DFT results

zinc-blende GaP (F-43m), Pt on Ga's site, charge -3, atom: P with 1 Pt at 2.30 Å and 3 Ga at 2.30 to 2.31 Å, 2.3 Å from the defect | PBEsol ΔSCF on r²SCAN geometries (remark: such values missed their lab check, which had only other elements; one k-point can split like atoms by about 0.3 eV) | core-level P 2p binding-energy shift (relative to the perfect crystal): -1.08 eV